According to scalar-relativistic Hartree-Fock, an isolated pair of neutral Ni and Rh atoms (lowest electronic state found, head-on collision, by centre-of-mass energy) (remark: not checked against measurements) has a minimum internuclear distance at a collision energy of 3000 eV of 0.4324 Å. According to scalar-relativistic ωB97M-V, an isolated pair of neutral V and Kr atoms (lowest electronic state found, head-on collision, by centre-of-mass energy) (remark: not checked against measurements) has a minimum internuclear distance at a collision energy of 1000 eV of 0.559 Å and a minimum internuclear distance at a collision energy of 3000 eV of 0.3872 Å. According to scalar-relativistic LDA, an isolated pair of neutral Li and Kr atoms (lowest electronic state found, head-on collision, by centre-of-mass energy) (remark: not checked against measurements) has a minimum internuclear distance at a collision energy of 1000 eV of 0.291 Å and a minimum internuclear distance at a collision energy of 3000 eV of 0.1701 Å. At the scalar-relativistic ωB97M-V level, the isolated neutral H–V diatomic system (lowest electronic state found, head-on collision, by centre-of-mass energy) (remark: not checked against measurements) shows a minimum internuclear distance at a collision energy of 1 eV of 1.120 Å, a minimum internuclear distance at a collision energy of 3 eV of 1.030 Å, a minimum internuclear distance at a collision energy of 10 eV of 0.850 Å, a minimum internuclear distance at a collision energy of 30 eV of 0.639 Å, a minimum internuclear distance at a collision energy of 100 eV of 0.4353 Å and a minimum internuclear distance at a collision energy of 300 eV of 0.2803 Å. At the scalar-relativistic ωB97M-V level, the isolated neutral F–Sb diatomic system (lowest electronic state found, head-on collision, by centre-of-mass energy) (remark: not checked against measurements) shows a minimum internuclear distance at a collision energy of 1 eV of 1.483 Å, a minimum internuclear distance at a collision energy of 3 eV of 1.434 Å, a minimum internuclear distance at a collision energy of 10 eV of 1.323 Å, a minimum internuclear distance at a collision energy of 30 eV of 1.164 Å, a minimum internuclear distance at a collision energy of 100 eV of 0.943 Å and a minimum internuclear distance at a collision energy of 300 eV of 0.704 Å. At the scalar-relativistic ωB97M-V level, the isolated neutral Zr–Cd diatomic system (lowest electronic state found, head-on collision, by centre-of-mass energy) (remark: not checked against measurements) shows a minimum internuclear distance at a collision energy of 1000 eV of 0.691 Å and a minimum internuclear distance at a collision energy of 3000 eV of 0.4876 Å. According to scalar-relativistic CCSD(T), the isolated neutral Ca–Os diatomic system (lowest electronic state found, head-on collision, by centre-of-mass energy) (remark: not checked against measurements) has a minimum internuclear distance at a collision energy of 300 eV of 0.846 Å. At the scalar-relativistic r2SCAN level, the isolated neutral P–La diatomic system (lowest electronic state found, head-on collision, by centre-of-mass energy) (remark: not checked against measurements; r2SCAN's free La atom has a configuration that isn't the lowest in CCSD(T)) shows a minimum internuclear distance at a collision energy of 1 eV of 1.828 Å, a minimum internuclear distance at a collision energy of 3 eV of 1.761 Å, a minimum internuclear distance at a collision energy of 10 eV of 1.611 Å, a minimum internuclear distance at a collision energy of 30 eV of 1.397 Å and a minimum internuclear distance at a collision energy of 100 eV of 1.113 Å. According to scalar-relativistic Hartree-Fock, the isolated neutral Br–Ag diatomic system (lowest electronic state found, head-on collision, by centre-of-mass energy) (remark: not checked against measurements) has a minimum internuclear distance at a collision energy of 1000 eV of 0.656 Å and a minimum internuclear distance at a collision energy of 3000 eV of 0.4672 Å. At the scalar-relativistic LDA level, the isolated neutral Al–Pd diatomic system (lowest electronic state found, head-on collision, by centre-of-mass energy) (remark: not checked against measurements) shows a minimum internuclear distance at a collision energy of 1000 eV of 0.520 Å and a minimum internuclear distance at a collision energy of 3000 eV of 0.3507 Å. At the scalar-relativistic LDA level, the isolated neutral He–S diatomic system (lowest electronic state found, head-on collision, by centre-of-mass energy) (remark: not checked against measurements) shows a minimum internuclear distance at a collision energy of 1000 eV of 0.1761 Å and a minimum internuclear distance at a collision energy of 3000 eV of 0.0893 Å. At the scalar-relativistic ωB97M-V level, the isolated neutral B–K diatomic system (lowest electronic state found, head-on collision, by centre-of-mass energy) (remark: not checked against measurements) shows a minimum internuclear distance at a collision energy of 1 eV of 1.862 Å, a minimum internuclear distance at a collision energy of 3 eV of 1.623 Å, a minimum internuclear distance at a collision energy of 10 eV of 1.262 Å, a minimum internuclear distance at a collision energy of 30 eV of 0.991 Å, a minimum internuclear distance at a collision energy of 100 eV of 0.732 Å and a minimum internuclear distance at a collision energy of 300 eV of 0.4902 Å. At the scalar-relativistic CCSD(T) level, an isolated pair of neutral B and Na atoms (lowest electronic state found, head-on collision, by centre-of-mass energy) (remark: not checked against measurements) shows a minimum internuclear distance at a collision energy of 1000 eV of 0.2343 Å and a minimum internuclear distance at a collision energy of 3000 eV of 0.1268 Å. At the scalar-relativistic CCSD(T) level, the isolated neutral He–V diatomic system (lowest electronic state found, head-on collision, by centre-of-mass energy) (remark: not checked against measurements) shows a minimum internuclear distance at a collision energy of 1000 eV of 0.2132 Å and a minimum internuclear distance at a collision energy of 3000 eV of 0.1108 Å. According to scalar-relativistic Hartree-Fock, an isolated pair of neutral Ti and Os atoms (lowest electronic state found, head-on collision, by centre-of-mass energy) (remark: not checked against measurements) has a minimum internuclear distance at a collision energy of 300 eV of 0.845 Å, a minimum internuclear distance at a collision energy of 1000 eV of 0.630 Å and a minimum internuclear distance at a collision energy of 3000 eV of 0.450 Å. At the scalar-relativistic ωB97M-V level, an isolated pair of neutral Rb and Sb atoms (lowest electronic state found, head-on collision, by centre-of-mass energy) (remark: not checked against measurements) shows a minimum internuclear distance at a collision energy of 1 eV of 2.445 Å, a minimum internuclear distance at a collision energy of 3 eV of 2.184 Å, a minimum internuclear distance at a collision energy of 10 eV of 1.856 Å, a minimum internuclear distance at a collision energy of 30 eV of 1.554 Å, a minimum internuclear distance at a collision energy of 100 eV of 1.223 Å and a minimum internuclear distance at a collision energy of 300 eV of 0.943 Å.